DFT-LDA predicts that the (110) AgCuAl<sub>3</sub> surface (space group I4mm) (11.9 Å film) (remark: doubtful: it includes the strain energy of another functional's geometry) has a surface energy per unit area of 1.38 J/m2.
SevenNet-l3i5 (machine-learned potential) gives the (11-20) PbSb2O6-type MnSb<sub>2</sub>O<sub>6</sub> surface (5.2 Å film) a surface energy per unit area of 1.11 J/m2.